DFT results

We ran r2SCAN on SrMg6Al2 intermetallic (P4/mmm) (remark: doubtful) and found that its density of states within about 0.2 eV of the Fermi level is 0.351 states/eV per atom.
We ran HLE17 on Pd3Si4 (R-3m) (+1.2% biaxial strain in the (0001) plane) and found that its density of states within about 0.2 eV of the Fermi level is 0.365 states/eV per atom.
When RhCo6Pt intermetallic (P-6m2) is calculated with PBEsol+SOC, the density of states within about 0.2 eV of the Fermi level is 0.829 states/eV per atom, the largest spin moment on one atom is 1.720 μB and the largest orbital moment on one atom, in size is 0.080 μB.
We ran LDA on vanadium molybdenum germanide (V2MoGe2) (P4/mbm) ((110)-plane biaxial strain: +1%) and found that its density of states within about 0.2 eV of the Fermi level is 0.932 states/eV per atom.